Simulation summary

We ran r2SCAN on monoclinic KVTeO₅ (P2₁/c) and found that its hole effective mass at 12° from the a* axis is 1.7 m₀ and its m_h* (12° from c) is 4.3 m₀.
We ran r2SCAN on tetragonal TiNi₄P₂ (P4₂/mnm) and found that its ρ × λ (worst axis) is 16.1 ×10⁻¹⁶ Ω m² and its charge-current spin polarization P_j is 4 %.